Within PBEsol, trigonal MoTa2Ti6 (P-3, No. 147) is found to have a density of states within about 0.2 eV of the Fermi energy of 1.115 states/eV per atom, a Voigt–Reuss–Hill shear modulus of 42.35 GPa, a Hill-averaged Young's modulus of 115.6 GPa, an elastic modulus C11 of 203.8 GPa, an elastic modulus C12 of 124.7 GPa and an elastic modulus C13 of 91.96 GPa.
Within TM, trigonal Cl6Cs2Pb (P-3, No. 147) is found to have a computed largest energy gap near the Fermi level of 3.770 eV and a computed E_LUMO − E_HOMO of 1.596 eV.